Calculated properties

SrNi5P2 (010) in #71, 12.9 Å thin film | r2SCAN meta-GGA | electron work function: 3.52 eV
Y6PSe3S2 (010) in #12, 17.7 Å thin film | r2SCAN meta-GGA | surface energy: 1.03 J/m²
In5Ga3Se5S3 in #8, Cd substituting for In (site 3 of 5), 10% Cd substitution | HSEsol (remark: doubtful) | computed largest eigenvalue gap in the neighborhood of the Fermi level: 0.811 eV | net spin magnetic moment per cell: 0.500 μ_B | highest spin magnetic moment among all atomic sites: 0.075 μ_B
BaLa4 in I4/mmm | r2SCAN+SOC (remark: doubtful: it includes the strain energy of another functional's geometry) | ΔH_f: 0.07 eV/atom
BeZn3S2Se2 in #35, neutral Zn-site vacancy (site 2 of 2), supercell of 32 atoms | HSE06 hybrid DFT (remark: doubtful) | net spin magnetic moment per cell: 0.250 μ_B | highest spin magnetic moment among all atomic sites: 0.028 μ_B
K3VO4 in I-42m, (100) surface, 8.3 Å film | BLYP (remark: doubtful: it includes the strain energy of another functional's geometry) | surface energy: 0.51 J/m²
CaPt4Au8 in #12, neutral Au-on-Pt antisite defect, relative to the pure elements, supercell of 26 atoms | PET-OMAD-S (machine-learned potential) | ΔE_f: 0.11 eV
BaCu2Al in P63/mmc, (10-10) surface, 3.7 Å film | optPBE-vdW (remark: doubtful: it includes the strain energy of another functional's geometry) | surface energy: 1.03 J/m²
NaBi2 in #227, Ge substituting for Bi, substitution level 1/16 | r2SCAN meta-GGA | lattice constant a: 9.267 Å | mean dopant–neighbour distance over the 6 closest atoms: 3.115 Å | per-atom volume change ΔV/V_0: -2.152 %
rubidium copper trifluoride in #65, Ba substituting for Rb, substitution level 1/6 | HSE06 hybrid DFT (remark: doubtful: it relaxed to a cell whose proportions differ from the given one's by over 8%) | electronic density of states near the Fermi level (within about 0.4 eV): 0.192 states/eV per atom
CaAuAs in #157, neutral As-site vacancy (next to 3 Au and 6 Ca), supercell of 27 atoms | DFT (PBEsol) | electronic density of states near the Fermi level (within about 0.4 eV): 0.227 states/eV per atom
B4CO4, (110) surface slab, ~12 Å thick, indexed on the ordered crystal's axes, outermost O replaced by S | r2SCAN meta-GGA | ionization energy: 6.40 eV
Ru3GaAl2 in Cmmm, (010) surface, 6.3 Å film | DFT-LDA | electronic density of states near the Fermi level (within about 0.2 eV): 1.014 states/eV per atom
Heusler Ni2CuSb (110), 8.3 Å thin film | r2SCAN meta-GGA | electronic density of states near the Fermi level (within about 0.2 eV): 0.674 states/eV per atom
MgZnSe2 in #8, neutral Se-site vacancy (site 5 of 8), relative to the pure elements, supercell of 32 atoms | DFT-LDA (remark: doubtful: it includes the strain energy of another functional's geometry) | ΔE_f: 3.70 eV
YInSe2 in #166, Hf substituting for Y, substitution level 1/7 | vdW-DF-C09 (remark: doubtful: it includes the strain energy of another functional's geometry) | substitution energy E_sub: 2.43 eV